Simulation summary

When an O vacancy with added H near the interface of amorphous La2O3 on amorphous SiO2 (0.5 Å into the amorphous La2O3 from interface 1) is calculated with HISS (remark: one site in one model; includes a wider rearrangement of the stack; the same calculation in HSE06 missed its lab check), the E_t − E_v (+1/-1), a-La2O3 is 4.21 eV.
When the post-reaction complex of the ligand exchange InF3 + GeH4 → InHF2 + GeH3F in the gas phase (2S+1 = 1) is calculated with r2SCAN-D4//ωB97X-D3(BJ) (remark: not checked against measurements), the ΔH_298 with respect to the isolated reactants is -112.5 kJ mol⁻¹.
When Hf0.5Zr0.5O2 (Pca2₁) (epitaxially strained to the (101) plane of the polar phase at 0% biaxial strain, in its own lowest-energy orientation, single Hf16Zr16O64 SQS) is calculated with HSE06 on r2SCAN+rVV10 geometries (remark: not checked against measurements), the energy relative to the polar o-phase (Pca2_1) film is 0.0 meV per formula unit.
When the recoil ejection of Cl from the surface of initially bare NiAl(110), then modified (added Cl: 8.7 per nm²) (kick along the outward normal to the Cl atom, which has 1 Cl-Ni and 2 Cl-Al bonds to the surface and is outermost, 0.92 nm² cell at 0 K) is calculated with r2SCAN molecular dynamics (remark: not checked against measurements; the fragment may still share charge with the slab where its flight was stopped), the outward kinetic energy of escaped chlorine (estimated, 3.829 eV recoil) is 0.09 eV.
When an O vacancy in amorphous In-Ga-Zn oxide (In:Ga:Zn = 3:1:1) (30 sampled sites that can trap electrons, Fermi level at the conduction band minimum) is calculated with r2SCAN (remark: a learned potential made the glass; not checked against measurements), the sites stable in the +2 charge state, as a share of all sites is 97 % and the sites stable in the 0 charge state, as a share of all sites is 3 %.
We ran PBEsol + Boltzmann transport on Nb3B4 (Immm) (remark: the same calculation in r2SCAN missed its lab check) and found that its electron-phonon resistivity at 673 K along [100] is 20.6 μΩ-cm, its ρ_ph along the b axis at 673 K is 26.5 μΩ-cm, its ρ_c(673 K), phonon-limited is 29.1 μΩ-cm and its ρ_ph,avg at 673 K (average over directions) is 24.9 μΩ-cm.
We ran r2SCAN on an O atom (bonded to 2 In and 2 Zn; to 3 In and 1 Zn without the defect; 3.77 Å from the defect) at interstitial H (charge -1; as a hydroxyl; nearest metals Zn at 2.3 Å, Zn at 2.4 Å, Zn at 2.4 Å, In at 2.7 Å and Zn at 2.8 Å) in a-InZnO (In:Zn = 1:3) (remark: such values missed their lab check; a learned potential made the glass; it may ionize in a larger cell; metals trap two of the electrons, and in HSE06 such forms are almost never as stable as charge +1; includes a lasting rearrangement of the glass) and found that its ¹⁷O C_Q is -3.31 MHz and its quadrupole asymmetry parameter η is 0.41.
When a vacuum-separated Hf0.5Zr0.5O2 (211) slab containing 5 cation planes and constructed from the antipolar orthorhombic structure (space group Pbca) (planes indexed in a 10.0 × 5.2 × 5.1 Å lattice, alternating hafnium and zirconium planes, NH replacing oxygen at 4 site(s) per 90 Å² on each face) is calculated with PBEsol on r2SCAN+rVV10 geometries (remark: not checked against measurements; sensitive to the arrangement of H), the vacuum-level difference ΔE_vac between the two sides (absolute value) is 0.04 eV.
When the reaction of RuCl3F with HF to form RuCl2F2 and HCl in the gas phase is calculated with r2SCAN-D4//ωB97X-D3(BJ) (remark: the same calculation in ωB97M-V missed its lab check on transition metals' reaction enthalpies; a ground state's spin is unsure), the H(products) − H(reactants) at 298 K is 6.1 kJ mol⁻¹.
When an O vacancy with 2 La in place of 2 Hf beside it (charge +2; 1.5 Å into the amorphous HfO2 from the interface; nearest its centre are La at 1.7 Å, La at 1.7 Å and O at 2.1 Å) in a stack of non-crystalline HfO2 layer over a non-crystalline In2O3 underlayer is calculated with PBEsol on HSE06 geometries (remark: atoms' shifts narrowly missed their lab check; one small model of the interface; includes a wider rearrangement of the stack), the initial-state Hf 4f XPS shift produced by the defect at a single atomic site 3.2 Å from its center is -0.08 eV, the initial-state In 3d XPS shift produced by the defect at a single atomic site 3.3 Å from its center is 0.28 eV, the initial-state O 1s XPS shift produced by the defect at a single atomic site 3.4 Å from its center is 0.07 eV, the initial-state O 1s XPS shift produced by the defect at a single atomic site 3.5 Å from its center is 0.25 eV, the initial-state O 1s XPS shift produced by the defect at a single atomic site 3.6 Å from its center is 0.33 eV and the initial-state O 1s XPS shift produced by the defect at a single atomic site 3.7 Å from its center is 0.25 eV.
We ran optB88-vdW//rev-vdW-DF2 on the SiH2Cl2* → SiHCl2* + H* step on Ni/Si-terminated NiSi(111) carrying 0.6 preadsorbed 1,4-diisopropyl-1,4-diazabutadiene (iPr-dad) ligands per nm² (1.54 nm² cell, iPr-dad: 1,4-diisopropyl-1,4-diazabutadiene) (remark: the same calculation in rev-vdW-DF2 missed its lab check on clean surfaces' barriers) and found that its E_TS − E_IS, with the adsorbed reactant as initial state is 0.37 eV, its E_a,rev (from separately adsorbed products) is 1.73 eV and its E_a,app (from the gas-phase reactant) is -0.19 eV.
When subsurface interstitial S under the stepped Rh(211) surface (1.4 S atoms/nm², most stable site up to 2.15 Å deep) is calculated with r2SCAN+rVV10 on rescaled rev-vdW-DF2 geometries (remark: the same calculation in rev-vdW-DF2 missed its lab check on pure metals; the slab may have a lower magnetic state; a host atom moved far off its site), the absorption energy E_abs (S from gaseous H2S minus H2, negative values exothermic) is -0.06 eV and the energy relative to adsorbed S is 2.72 eV.
We ran HSE06 on r2SCAN geometries on a Zn atom (neighbours O at 1.94, 2.02 and 2.10 Å; H at 1.63 Å; nearest metal Ga at 2.86 Å; 1.63 Å from the defect) at an O vacancy holding two H (charge +2; as one H on metal and a hydroxyl; the missing O was bonded to 2 Ga and 2 Zn; nearest metals Ga at 1.9 Å, Zn at 1.9 Å, Ga at 2.4 Å, Zn at 2.5 Å and Zn at 3.3 Å) in a-GaZnO (Ga:Zn = 2:1) (remark: such values missed their lab check; a learned potential made the glass) and found that its ⁶⁷Zn quadrupolar coupling constant C_Q is 25.2 MHz and its quadrupole asymmetry parameter η is 0.37.
We ran harmonic transition-state theory on optB88-vdW//rev-vdW-DF2 on the reaction N2H4* + F* → NH2NH* + HF* on Mo(321) precovered with 10.8 F per nm² (1.11 nm² cell) (remark: the same calculation in rev-vdW-DF2 missed its lab check on clean surfaces' barriers) and found that its log10(k_rev/s⁻¹) at 300 °C, per site at unit coverages is 7.6.
When the aqueous cleavage of the Si-O bond of Si(OSiH3)2(O⁻)-OSiH3 (a cluster model of SiO2 in an alkali) by HF2⁻ (3 further explicit waters, etchant at 1 mol/L, associative path) is calculated with PBE0-D3(BJ)/SMD//B3LYP-D4 (remark: this method missed its lab check; the change with temperature is unreliable; continuum solvation is poor at so high a charge), the log10 of the Eyring rate constant per bond (s⁻¹) at 80 °C and 1 M etchant is 3.6.
When vacancy-mediated migration of Re in MoC (P-6m2) (substitutional on the Mo site, paired with V_Mo) is calculated with PBEsol on r2SCAN geometries (remark: not checked against measurements; a structure wasn't relaxed in its final electronic state), the vacancy–solute binding energy, positive for attraction is 0.07 eV.
We ran PW6B95-D3(BJ)//ωB97X-D3(BJ) on the reaction of GeCl4 with (CH3)3CNH2 to form GeCl3NHC(CH3)3 and HCl in the gas phase (remark: the same calculation in ωB97M-V missed its lab check on activation energies) and found that its Δ‡H at 298 K (singlet PES, referenced to separated reactants) is 43.8 kJ mol⁻¹.
When an N atom (in C8H24N4Ta; bonded to 2 C and Ta; N-C 1.44 to 1.45 Å, N-Ta 2.03 Å) of reacted Ta(NMe2)5 (split into C8H24N4Ta (on Si and Ti) and C2H6N (on Ti)) on clean (001) face of TiSi2 in the C54 structure (θ = 0.64 nm⁻²) is calculated with PBEsol ΔSCF on r2SCAN+rVV10 geometries (remark: not checked against measurements; the thin slab distorts; the surface is metastable, as it has a lower form; other products may be lower), the core-level N 1s binding-energy shift (relative to N bonded to 2 C and Ta in gaseous Ta(NMe2)5, a mean over 5 such atoms, after adding the adsorbate-free surface's work function) is -0.96 eV.
When Nb_4 on clean W-terminated WC(0001) (lowest-energy isomer identified, without surface reaction) is calculated with r2SCAN+rVV10 (remark: this method missed its lab check), the cluster binding energy per atom vs. separated adatoms on the surface (positive = bound) is 0.37 eV, the single-atom removal energy, referenced to an isolated adatom on the surface is 0.54 eV, the per-atom energy with the bulk metal as zero is 0.60 eV, the per-atom atomization energy of the supported cluster, to free atoms and the bare surface is 6.16 eV and the energy required to break up into separate 2- and 2-atom clusters on the surface is 0.69 eV.
We ran HSE06 on r2SCAN geometries on an O atom (bonded to 3 In and 1 Ga at 1.85 to 2.36 Å) in a-InGaO (In:Ga = 3:1) (melt-quench model no. 8, without defects) (remark: such values missed their lab check; a learned potential made the glass) and found that its ¹⁷O C_Q is -2.71 MHz.
We ran optB88-vdW//rev-vdW-DF2 on the reaction Co(Me-amd)2* → Co(CH3NC(CH2)NCH3)(Me-amd)* + H* on Si-terminated CoSi2(111) precovered with 8.1 Cl per nm² (1.49 nm² cell, Me-amd: N,N'-dimethylacetamidinate) (remark: the same calculation in rev-vdW-DF2 missed its lab check on clean surfaces' barriers; the surface itself rearranges; includes a transfer of charge that depends on the cell, and is probably overstated) and found that its E_TS − E_IS, with the adsorbed reactant as initial state is 2.48 eV.
When the reaction AlH2(iPr-amd)* → AlH2* + iPr-amd* on Co(0001) (iPr-amd: N,N'-diisopropylacetamidinate) is calculated with RPBE//rev-vdW-DF2 (remark: only an estimate, as no saddle converged; a reactant or product has no intact minimum; further bonds break past the saddle), the E_TS − E_IS, with the adsorbed reactant as initial state is 2.34 eV and the E_a,app (from the gas-phase reactant) is 2.25 eV.
When a surface Ge atom (bonded to 3 Ge, and to Ti of the adsorbate; 0.4 Å below the adsorbate-free surface's top heavy atom) beside intact adsorbed TiCl4 on bare Ge(100) slab with p(2×2) dimer buckling (θ = 0.78 nm⁻²) is calculated with HSE06 ΔSCF on r2SCAN+rVV10 geometries (remark: its lab check passed, but had no case like this; a 3p hole stands in for the 3d one), the binding energy E_b of the germanium 3d5/2 level with respect to the vacuum level of the surface without adsorbates (calibrated to one measured line) is 33.67 eV and the germanium 3d5/2 core-electron binding energy shift (ΔCEBE) from the same level in the substrate is -0.15 eV.
We ran r2SCAN on a Ga atom (bonded to 6 O at 1.92 to 2.16 Å) in amorphous indium gallium zinc oxide with an atomic ratio of In:Ga:Zn = 1:2:1 (melt-quench model no. 8, without defects) (remark: such values missed their lab check; a learned potential made the glass) and found that its NQCC C_Q for Ga-71 is -8.4 MHz and its quadrupole asymmetry parameter η is 0.11.